PBEsol ΔSCF on HSE06 geometries run on a-HfO2/a-InGaZn4O7 stack, Ga atom (bonded to 3 O at 1.88 to 1.94 Å and 1 N at 1.90 Å; bonded to the added N; at the interface) at an O vacancy with 2 N in place of 2 O beside it (charge 0; 1.1 Å into the amorphous InGaZn4O7 from the interface) in a stack (remark: atoms' shifts narrowly missed their lab check; one small model of the interface; includes a wider rearrangement of the stack) finished: Ga 2p core-level shift relative to the same atom in the defect-free structure = -0.34 eV, initial-state contribution to the Ga 2p core-level shift relative to the same atom without the defect = -0.09 eV, final-state relaxation contribution to the Ga 2p BE shift vs. the same atom with no defect = -0.25 eV
PBE0-D3(BJ)/SMD//B3LYP-D4 run on [B(OH)F2-OSiH3]⁻ + HF2⁻ reaction (B–O bond cleavage, aqueous, cluster model of borosilicate glass), 3 additional explicit water molecules, 1 M etchant, dissociative pathway (remark: this method missed its lab check; in ωB97M-V/SMD it lies below a neighboring minimum, so is no barrier from that side; continuum solvation is poor at so high a charge) finished: Gibbs energy of the first transition state relative to the separated reactants (B-O breaks and H transfer, 25 °C) = 87.4 kJ/mol